In substituting for Cu at the Σ5 (310)[001] symmetric tilt grain boundary in θ-CuAl2, areal solute density 1/0.91 nm⁻² by RPBE (remark: not checked against measurements) → Rice-Wang ΔW_sep per solute, most favorable free-surface site on either side of the fracture (< 0 embrittling) -1.83 eV
amorphous InGaO_x (In/Ga = 1/5), O atom (neighbours Ga at 1.86 Å (which has 4 O), Ga at 1.99 Å (4 O), In at 2.09 Å (6 O)), defect-free quenched configuration #3, spectral broadening 1 eV, measured ZnO peak used as the energy calibration standard by r²SCAN with half a core hole (remark: not checked against measurements; a learned potential made the glass) → O K-edge σ_abs at peak 1 of 3 0.99 Mb, maximum cross-section σ_max of O K-edge absorption peak 2 of 3 0.95 Mb, O K-edge XANES intensity at the top of peak 3 of 3 (as a cross section) 0.87 Mb
alpha-aluminum(III) oxide (space group R-3c), substitutional Cd impurity at the Al site, charge 0, spin 1/2, about C1 symmetry, nucleus: O with 3 Al at 1.81 to 1.93 Å and 1 Cd at 2.06 Å, 2.99 Å from the atom with the most spin by r²SCAN on HSE06 geometries → oxygen-17 quadrupole coupling constant (QCC) 1.93 MHz, spin-up minus spin-down electron count in the atom's Voronoi cell 0.055 electrons
amorphous indium gallium zinc oxide with an atomic ratio of In:Ga:Zn = 3:2:1, O atom (bonded to 3 In and 1 Zn; 3.39 Å from the defect) at an O vacancy holding one H (charge +1; as H on metal; the missing O was bonded to 4 In; nearest metals In at 2.0 Å, In at 2.2 Å, In at 2.2 Å, In at 2.3 Å and Ga at 3.3 Å) by HSE06 on r²SCAN geometries (remark: such values missed their lab check; a learned potential made the glass; the sign means little, as η is near 1) → ¹⁷O quadrupolar coupling constant C_Q -1.40 MHz
amorphous In-Ga-Zn oxide (In:Ga:Zn = 4:1:1), In atom (with a share of the trapped electrons; neighbours O at 2.16, 2.18, 2.30 and 2.50 Å; nearest metal Ga at 2.78 Å; 3.07 Å from the defect) at an O vacancy holding one H (charge -1; as H on metal; the missing O was bonded to 3 In; nearest metals In at 2.0 Å, In at 2.1 Å, In at 2.3 Å, In at 3.1 Å and In at 3.3 Å) by r²SCAN ΔSCF (remark: not checked against measurements; a learned potential made the glass; metals trap two of the electrons, and in HSE06 such forms are almost never as stable as charge +1; includes a lasting rearrangement of the glass; without the cell's charged background, about 0.2 eV higher per unit of positive charge) → In 3d core-level shift (CLS) from the mean In binding energy in the pristine film -0.02 eV
hydroxylated m-HfO2(-111) with 2.3 terminal and 2.3 bridging OH groups per nm², band of the O-H stretch of OH bonded to Hf (one mode per cell) at the reacting site before the step O-H* + SiCl4 → O-SiCl3* + HCl, supercell cross-section 1.3 nm² by r²SCAN+rVV10 → avg. bond length (stretching bonds) 0.961 Å, longitudinal Cartesian force constant between the bonded atoms 49.7 eV/Å²
gas-phase protolysis Hf(N(CH3)2)3Cp + CH3OH → Hf(N(CH3)2)2(CH3O)Cp + HN(CH3)2 by transition-state theory with Eckart tunneling on ωB97M-V//ωB97X-D3(BJ) (remark: this method missed its lab check on rates; a lower saddle may exist; overstated, as the saddle lies below the reactants) → log10 of the reaction efficiency k/k_coll at 100 °C in the high-pressure limit -3.6, log10 of the reaction efficiency k/k_coll at 200 °C in the high-pressure limit -4.2, log10 of the reaction efficiency k/k_coll at 300 °C in the high-pressure limit -4.6, log10 of the reaction efficiency k/k_coll at 400 °C in the high-pressure limit -4.8
reaction Ru(cymene)(tmm)* → Ru(CH2C(CH)CH2)(cymene)* + H* on Ru(0001) precovered with 7.5 O per nm², 1.59 nm² cell, cymene: p-cymene, tmm: trimethylenemethane by optB88-vdW//rev-vdW-DF2 (remark: the same calculation in rev-vdW-DF2 missed its lab check on clean surfaces' barriers; the clean surface's value is doubtful) → ETS(covered) − ETS(clean), both relative to the gas phase 0.05 eV
ZnO (zinc monoxide), substitutional S impurity at the O site, charge +1, spin 1/2, about C1 symmetry, nucleus: Zn with 3 O at 1.93 to 1.94 Å and 1 S at 2.28 Å, 2.28 Å from the atom with the most spin, the higher in isotropic coupling's size of 2 such by r²SCAN on HSE06 geometries (remark: this charge is never the stable one; not fully relaxed; probably depends on the cell's size; sensitive to the k-mesh) → ⁶⁷Zn quadrupolar coupling constant CQ 18.9 MHz, spin-up minus spin-down electron count in the atom's Voronoi cell 0.016 electrons
amorphous Ga-Zn oxide (Ga:Zn = 1:1), O atom (neighbours Ga at 1.87 Å (which has 4 O), Ga at 1.93 Å (3 O), Zn at 2.10 Å (4 O); 2.94 Å from the defect) at an O vacancy (charge 0; the missing O was bonded to 2 Ga and 1 Zn; nearest metals Ga at 1.2 Å, Ga at 1.6 Å, Zn at 2.1 Å, Zn at 2.8 Å and Ga at 3.2 Å) by HSE06 ΔSCF on r²SCAN geometries (remark: not checked against measurements; a learned potential made the glass) → O 1s core-level shift (CLS) from the mean O binding energy in the pristine film 0.02 eV
O2 adsorbate on OCH3-modified α-cristobalite SiO2(101) (OCH3: 4.9 nm⁻²), 0.61 intact molecules per nm² by RPBE-D3//r²SCAN+rVV10 (remark: not checked against measurements; at best metastable, as a reacted form is lower in r2SCAN+rVV10) → adsorption energy (negative if bound) -0.06 eV
amorphous In-Ga-Zn oxide (In:Ga:Zn = 2:1:3), Zn atom (bonded to 3 O; to 4 O without the defect; 1.67 Å from the defect) at an O vacancy holding one H (charge -1; as H on metal; the missing O was bonded to 2 In and 2 Zn; nearest metals Zn at 1.7 Å, In at 1.8 Å, Zn at 2.0 Å, In at 2.4 Å and In at 3.5 Å) by HSE06 on r²SCAN geometries (remark: such values missed their lab check; a learned potential made the glass; it may ionize in a larger cell; metals trap two of the electrons, and in HSE06 such forms are almost never as stable as charge +1) → ⁶⁷Zn NQCC (C_Q) -13.9 MHz